Computed values

| Formula | System | Method | Remark | Result |
|---|---|---|---|---|
| NH* on Ru(10-15) at a NH precoverage of 8.9 nm⁻² | 1.35 nm² cell | optB88-vdW//rev-vdW-DF2 | the same calculation in rev-vdW-DF2 missed its lab check on clean surfaces; the layer rearranges into a higher form than its reference, and a lower one may exist | ΔE_form (ref. NH3(g) and H2(g)) 0.28 eV; coverage-induced change in adsorption energy from the clean surface (positive if weaker) 0.95 eV |
| ZrO2(-111) (monoclinic, hydroxylated, bridging OH at 4.5 nm⁻²) | C atom (in C6H6N; bonded to H and 2 C, and to Zr of the surface) of the adsorbed product of the step OH* + aniline → NHPh* + H2O, coverage 0.75 per nm² | PBEsol ΔSCF on r2SCAN+rVV10 geometries | not checked against measurements; the product may have lower forms | core-level C 1s binding-energy shift (relative to C bonded to H and 2 C in gaseous aniline, C-C 1.39 to 1.40 Å) -1.40 eV |
| amorphous InGaZnO_x (In/Ga/Zn molar ratio 10/1/1) | In atom (bonded to 6 O; 3.48 Å from the defect) at an O vacancy holding one H (charge +1; as H on metal; the missing O was bonded to 2 Ga and 1 Zn; nearest metals Ga at 1.8 Å, Zn at 1.9 Å, Ga at 2.8 Å, Ga at 3.2 Å and In at 3.5 Å) | r²SCAN | not checked against measurements; a learned potential made the glass; without the cell's charged background, about 0.2 eV higher per unit of positive charge; with the core hole its sign may differ | initial-state ΔBE(In 1s) vs. the In mean in the defect-free film 0.09 eV; initial-state In 1s core-level shift (CLS) from the same atom's binding energy in the pristine structure -0.03 eV |
| wurtzite GaN | pair made of a boron substitutional on gallium and a calcium substitutional on gallium, charge -1, Cs symmetry, local vibrational mode: the 5th highest of 8 found about its light atoms, mostly of atoms other than the defect's B, in a phonon gap | r²SCAN | its lab check passed, but had no case like this; the structure may be metastable in r2SCAN | harmonic ¹⁴N → ¹⁵N isotope shift for an N atom 1.46 Å from the defect B atom -8.1 1/cm |
| one Re atom on free-standing monolayer 1H-WSe2 with one Se vacancy in the upper face | - | HSE06+rVV10 on r2SCAN+rVV10 geometries | the same calculation in r2SCAN+rVV10 missed its lab check | −ΔE_ads at the most stable site, relative to the free atom 4.83 eV; transition-state energy for penetration relative to the free atom -2.33 eV; energy relative to an adatom on the pristine sheet at its deepest site -4.28 eV; transition-state energy for passing through the sheet, relative to an adatom on the pristine sheet -1.78 eV |
| w-AlN | pair made of a hafnium substitutional on aluminum and a silicon substitutional on aluminum, in its lowest form at each charge | DD-r2SCAN | not checked against measurements | relaxation volume (charge state +1, electron reservoir at the VBM) 5.4 Å3; Ω_rel for q = +1 with EF at the conduction-band minimum 12.4 Å3; change in formation energy per unit tensile biaxial strain in the (001) plane for charge state +1 with the Fermi level at the valence band maximum -101 meV/%; dE_f/dε for uniaxial stress ∥ [100] (ε > 0 in tension, q = +1, EF = E_VBM, min. over orientations) -75 meV/%; max. dE_f/dε over orientations (uniaxial stress ∥ [100], tensile ε > 0, q = +1, EF = E_VBM) -11 meV/% |
| hydroxylated m-HfO2(-111) slab with 2.3 singly coordinated and 2.3 bridge-bonded OH groups per nm² of surface | surface O atom (bonded to Hf, and to Sn of the adsorbate; accepting an H bond from O; level with the adsorbate-free surface's top heavy atom) beside the adsorbed product of the step O-Sn(NMe2)3* + H2O → O-Sn(NMe2)2(OH)* + HNMe2 (earlier: Sn(NMe2)4 binds at O-H and loses NMe2 as HNMe2), coverage 0.76 per nm² | r2SCAN on r2SCAN+rVV10 geometries | the product may have lower forms | ground-state q_Bader(O) -1.27 e; Bader charge of O with the core hole (hole charge included) -0.77 e |
| Ir (fcc) sigma-3 (112)[1-10] symmetric tilt grain boundary containing Ru | substituting for Ir 0.5 Å from the boundary plane, one solute atom per 0.72 nm² | r²SCAN | this method missed its lab check | energy of the segregated solute minus that of the solute on a substitutional site in bulk Ir 0.18 eV |